DFT results

HSE run on trigonal Ag1 H6 K1 Rb1 Rh1 (P3m1, trigonal) finished: theoretical minimum direct band gap = 3.289 eV
vdW-DF-cx run on trigonal Be1 Hg2 S4 Zn1 (P3m1, trigonal) finished: theoretical minimum direct band gap = 0.237 eV